Computed values

At the DFT (PBEsol) level, the band of the Hf-N stretch of N bonded to two C and Hf (mixed with the skeletal bend at N bonded to two C and Hf; rock of CH3 bonded to N; 2 modes per cell) at the reacting site after the step Ge-O-H* + Hf(NMe2)4 → Ge-O-Hf(NMe2)3* + HNMe2 (earlier: GeCl4 binds at O-H and loses Cl as HCl, then H2O replaces the grafted group's Cl with OH, releasing HCl (three times)) on hydroxylated α-cristobalite SiO₂(101) (single silanols, 4.9 OH/nm²) (1.6 nm² cell) (remark: the product may have lower forms) shows a ⟨d⟩ of the stretching bonds of 2.064 Å.